crystal & case & theory & remark & standard free energy change ΔG° at 25 °C [kJ/mol] \\
\hline
the aqueous conversion of [Cu(CH4N2S)(H2O)5]²⁺ (octahedral, doublet, ligand bound by 1 S) to [Cu(CH4N2S)(H2O)4]²⁺ (square pyramidal, doublet, ligand bound by 1 S) & balanced by liquid water; ligand, in any protonation state: thiourea & ωB97M-V/SMD//B3LYP-D4 with no outer waters & not checked against measurements; a structure keeps a stray imaginary mode & -2.6 \\
aqueous conversion of [Ru(C4H5O6)(H2O)4]²⁺ (octahedral, doublet, ligand bound by 1 alcohol O and 1 carboxyl O, protonated at alcohol O and carboxyl O ×2) to [Ru(C4H5O6)(H2O)4]²⁺ (octahedral, doublet, ligand bound by 1 alcohol OH and 1 carboxyl O, protonated at alcohol O, carboxyl O and coordinated alcohol O) & ligand, in any protonation state: L-tartrate & LC-ωPBE-D3(BJ)/SMD//B3LYP-D4 with no outer waters & not checked against measurements & 4.0 \\
conversion of singlet octahedral [GaF$_2$(OH)(H$_2$O)$_3$] to singlet trigonal bipyramidal [GaF$_2$(OH)(H$_2$O)$_2$] in aqueous solution & reaction balanced with liquid water & ωB97M-V/SMD//B3LYP-D4 with no outer waters & not checked against measurements & -8.5 \\
the aqueous conversion of [Pb(C2O4)(H2O)2] (distorted seesaw, singlet, ligand bound by 2 carboxyl O) to [Pb(C2O4)(H2O)3] (square pyramidal, singlet, ligand bound by 2 carboxyl O) & balanced by liquid water; ligand, in any protonation state: oxalate & r2SCAN-D4/SMD//B3LYP-D4 with no outer waters & not checked against measurements & 3.1 \\
aqueous conversion of [Ca(C2H4NO2)(H2O)5]⁺ (pentagonal bipyramidal, singlet, ligand bound by 2 carboxyl O) to [Ca(C2H4NO2)(H2O)6]⁺ (capped trigonal prismatic, singlet, ligand bound by 1 carboxyl O) & balanced by liquid water; ligand, in any protonation state: glycinate & r2SCAN-D4/SMD//B3LYP-D4 with no outer waters & not checked against measurements & -3.1 \\
aqueous conversion of [Mg(C2O4)(H2O)4] (octahedral, singlet, ligand bound by 2 carboxyl O) to [Mg(C2O4)(H2O)5] (octahedral, singlet, ligand bound by 1 carboxyl O) & balanced by liquid water; ligand, in any protonation state: oxalate & LC-ωPBE-D3(BJ)/SMD//B3LYP-D4 with no outer waters & not checked against measurements & 36.4 \\
aqueous conversion of [FeCl2(OH)(H2O)]⁻ (distorted tetrahedral, quintet) to [FeCl2(OH)(H2O)2]⁻ (trigonal bipyramidal, quintet) & reaction balanced with liquid water & ωB97M-V/SMD//B3LYP-D4 with no outer waters & not checked against measurements & 1.2 \\
aqueous conversion of [Bi(OH)(H2O)5]²⁺ (pentagonal pyramidal, singlet) to [Bi(OH)(H2O)4]²⁺ (square pyramidal, singlet) & reaction balanced with liquid water & PBE0-D3(BJ)/SMD//B3LYP-D4 with no outer waters & not checked against measurements & 2.1 \\
aqueous conversion of [Hf(HO2)(OH)3(H2O)2] (distorted pentagonal bipyramidal, singlet, ligand bound by 1 O and 1 OH, protonated at coordinated O) to [Hf(O2)(OH)2(H2O)3] (pentagonal bipyramidal, singlet, ligand bound by 2 O) & balanced by liquid water; ligand, in any protonation state: peroxide & PBE0-D3(BJ)/SMD//B3LYP-D4 with no outer waters & not checked against measurements & -5.7 \\
the aqueous conversion of [Cu(HS)(H2O)4]⁺ (square pyramidal, doublet) to [Cu(HS)(H2O)5]⁺ (octahedral, doublet) & balanced by liquid water; ligand, in any protonation state: sulfide & LC-ωPBE-D3(BJ)/SMD//B3LYP-D4 with no outer waters & not checked against measurements & 7.1 \\
aqueous conversion of [TiO(OH)4]²⁻ (distorted square pyramidal, singlet) to [TiO2(OH)2]²⁻ (tetrahedral, singlet) & reaction balanced with liquid water & PBE0-D3(BJ)/SMD//B3LYP-D4 with no outer waters & not checked against measurements & 13.7 \\
aqueous conversion of [Mg(NH3)(OH)(H2O)4]⁺ (octahedral, singlet) to [Mg(NH3)(OH)(H2O)2]⁺ (tetrahedral, singlet) & reaction balanced with liquid water & PBE0-D3(BJ)/SMD//B3LYP-D4 with no outer waters & not checked against measurements & 12.8 \\